r2SCAN with semicore states predicts that an O atom (bonded to 1 In, 1 Ga and 2 Zn at 1.91 to 2.24 Å) in a-InGaZnO$_4$ at a low density of 5.53 g/cm³ (defect-free, quenched sample 2) (remark: such values missed their lab check; a learned potential made the glass) has a C_Q (e²qQ/h) of ¹⁷O of -1.95 MHz.
DFT-r2SCAN gives an O atom (bonded to 4 In; 2.72 Å from the defect) at an O vacancy holding two H (charge +2; as one H on metal and a hydroxyl; the missing O was bonded to 4 In; nearest metals In at 2.1 Å, In at 2.5 Å, In at 2.8 Å, In at 2.9 Å and In at 3.5 Å) in amorphous In2O3 (remark: such values missed their lab check; a learned potential made the glass) a C_Q (e²qQ/h) of ¹⁷O of 2.97 MHz and a quadrupole asymmetry parameter η of 0.86.